monoclinic CaGeLi2SnTe4 (Cm)
functional: r2SCAN with spin-orbit coupling
r2SCAN spin splitting at the valence band maximum: 14 meV
r2SCAN spin splitting at the conduction band minimum: 26 meV
r2SCAN k-linear spin-splitting coefficient at the CBM: 0.55 eV Å
r2SCAN Rashba fraction of the CBM spin texture: 16 %
single-axis share of the spin texture at the conduction band minimum in r²SCAN: 82 %

tetragonal AlAuGeTe4 (I-4)
functional: r2SCAN with spin-orbit coupling
r2SCAN spin splitting at the valence band maximum: 14 meV
r2SCAN k-linear spin-splitting coefficient at the VBM: 0.64 eV Å
proportion of Rashba-type spin texture at the VB edge calculated with r²SCAN: 0.00 %
r2SCAN spin splitting at the conduction band minimum: 0.000 meV
r2SCAN k-linear spin-splitting coefficient at the CBM: 0.16 eV Å

rhombohedral BiF3H8N2Pb2Te3 (R3m)
functional: r2SCAN with spin-orbit coupling
r2SCAN spin splitting at the valence band maximum: 107 meV
r2SCAN spin splitting at the conduction band minimum: 397 meV
r2SCAN k-linear spin-splitting coefficient at the CBM: 3.09 eV Å
r2SCAN Rashba fraction of the CBM spin texture: 100 %
single-axis share of the spin texture at the conduction band minimum in r²SCAN: 50 %